DFT results

Calculations on MoOCl4 adsorbed on the Si-terminated Mo5Si3(110) surface with detailed balance with unit sticking on r2SCAN+rVV10//rev-vdW-DF2 (remark: the same calculation in rev-vdW-DF2 missed its lab check on binding energies) yield a common logarithm of the desorption rate coefficient k_des in s⁻¹ at 200 °C of -21.4, a common logarithm of the desorption rate coefficient k_des in s⁻¹ at 300 °C of -14.5 and a common logarithm of the desorption rate coefficient k_des in s⁻¹ at 400 °C of -9.7. With rev-vdW-DF2, we obtain for the band of the symmetric N-C stretch of CH3 bonded to N (mixed with the rock of CH3 bonded to N; one mode per cell) at the reacting site after the step O-H* + Mo(NtBu)2(NMe2)2 → O-Mo(NtBu)2(NMe2)* + HNMe2 on α-cristobalite SiO2(101) with 4.9 single silanols per nm² (1.6 nm² cell) (remark: such values missed their lab check in r2SCAN+rVV10; the product may have lower forms) a harmonic vibrational wavenumber ν̃ of 954 1/cm. With B2GP-PLYP-D3(BJ)//ωB97X-D3(BJ), we obtain for the gas-phase dissociative ionization e⁻ + HfH(NMe2)2 → HfH(NMe2) + NMe2⁺ + 2 e⁻ (remark: not checked against measurements; the spin-orbit correction may lower a closed shell slightly too much; a ground state's spin is unsure; the ion is taken intact, though it has a lower isomer) a 0 K thermochemical threshold energy of 12.89 eV. With r2SCAN-D4//ωB97X-D3(BJ), we obtain for the gas-phase dissociative electron attachment e⁻ + Cu(allyl)2 → Cu(allyl) + allyl⁻ (remark: not checked against measurements) a 0 K thermochemical threshold energy of 1.46 eV. With r2SCAN+rVV10, we obtain for the band of the umbrella of NH3 bonded to Ga (3 modes per cell) on GaN(0001), with NH2 on three in four of the top Ga atoms and NH3 on the rest (1.0 nm² cell) (remark: the slab has an unscreened polarization field) a min. harmonic freq. in the band of 1262 1/cm, a harmonic wavenumber of the highest mode in the band of 1271 1/cm, a harmonic frequency (E ⊥ surface) of 1271 1/cm and a harmonic wavenumber ν̃ probed by an in-plane electric field of 1262 1/cm. Calculations on the gas-phase dissociative electron attachment e⁻ + Si(nPr)(OMe)3 → Si(OMe)3⁻ + nPr with ωB97M-V//ωB97X-D3(BJ) (remark: not checked against measurements) yield a 0 K thermochemical threshold energy of 2.54 eV. Calculations on N2H4* + Cl* → NH2NH* + HCl* on Rh(111) (4.0 Cl/nm² precoverage) (supercell area of 1.01 nm²) with RPBE//rev-vdW-DF2 (remark: an adsorbed state may be short-lived) yield a reverse barrier referenced to the products adsorbed separately of 0.23 eV. With harmonic transition-state theory on optB88-vdW//rev-vdW-DF2, we obtain for the dissociation of adsorbed CH2C(O)CC(C)O into adsorbed CHC(O)CC(C)O and H on Mo(321) (remark: the same calculation in rev-vdW-DF2 missed its lab check on barriers) a base-10 logarithm of the forward reaction rate constant in s⁻¹ at 200 °C of 9.6, a base-10 logarithm of the forward reaction rate constant in s⁻¹ at 300 °C of 10.2, a base-10 logarithm of the forward reaction rate constant in s⁻¹ at 400 °C of 10.7 and a log10 of the reverse rate constant in s⁻¹ at 300 °C, per site at unit coverages of 4.0.